First-principles data

CrAl3O6 [R3, no. 146] | hybrid DFT (HSE06) | calculated band gap Eg 5.6 eV
BaCuCrF7 [Cc] | r2SCAN+U | hole effective mass along the c axis 4.2 mₑ